First-principles data

According to r2SCAN+rVV10, Sc6BiTe5 in C2/m has a calculated energy gap of 0.0 eV. According to r2SCAN, ZnCuTiSc in F-43m has a calculated energy gap of 0.0 eV. According to HSE06, NaLiPaSe3 in P21/m has a calculated energy gap of 2.1 eV. At the r2SCAN level, Cu3IrCa2 in R-3m shows a calculated energy gap of 0.0 eV.